DFT results

ErMgGa3 [#74] by a learned potential, at 300 K with vibrations, on a structure that the potential relaxed and DFT didn't → volume at 300 K from a machine-learned potential including vibrational effects 19.36 A^3/atom
In3PS2 [#156] by r2SCAN+rVV10 → highest hole effective mass in any crystal direction 1.75 m₀, VB1–VB2 splitting at the VBM 0.22 eV, closest approach in energy of the next band to the lowest conduction band in the vicinity of the CBM 1.35 eV, minimum splitting between the top two valence bands near the VBM 0.12 eV, average effective mass of the heavier carrier 0.31 m₀
La2C2I [#2] by DFT-r2SCAN → formation energy from the elements -0.9 eV/atom
Ba2TiSnO6 [#225] by r2SCAN+rVV10 → highest hole effective mass in any crystal direction 1.90 m₀, VB1–VB2 splitting at the VBM 0.00 eV, closest approach in energy of the next band to the lowest conduction band in the vicinity of the CBM 0.00 eV, minimum splitting between the top two valence bands near the VBM 0.00 eV, average effective mass of the heavier carrier 3.58 m₀, average effective mass m* of the heavier charge carrier relative to that of the lighter one 1.89
LuNiBN [#129] by DFT-r2SCAN → calculated band-gap energy 0.0 eV
SrCeO3 [Pnma] by DFT-HSE06 → calculated band-gap energy 4.2 eV
silicon tetrachloride (SiCl4) [#141] by r2SCAN+rVV10 → formation energy from the elements -1.5 eV/atom
Pt7Ga [Fm-3m] by r2SCAN with the coupling to phonons → Sommerfeld constant γ from r2SCAN 36.43 mJ/(mol K²)
Ga4Te7Cl2 [#10] by r2SCAN+rVV10 → electron density-of-states effective mass 0.78 m₀, effective electron mass m_n* in the direction of lowest mass 0.12 m₀, heaviest principal electron mass 7.77 m₀, splitting between the lowest and next conduction bands at the conduction band minimum 0.47 eV, hole density-of-states effective mass 2.13 m₀, minimum eigenvalue of the hole effective-mass tensor 0.25 m₀
Rb2NiBr6 [I4/mmm] by r2SCAN+rVV10 with independent particles and r2SCAN+rVV10's gap → ε_∞ (IPA) 18.30, spread in the absorption edge across light polarizations 0.26 eV
Bi6MoO12 [#148], gap: HSE06 by the Bethe-Salpeter equation (on r2SCAN's bands) → BSE binding energy of the lowest singlet exciton 0.323 eV, energy separation from S_1 to the first bright excitonic state 101 meV, total oscillator strength f_tot of the first bright exciton 0.32 per nm³, f_osc (first bright exciton, optimal polarization) 0.5 per nm³
W2O5Cl2 [Cmm2] by r2SCAN+D4 → V/N 19 A^3/atom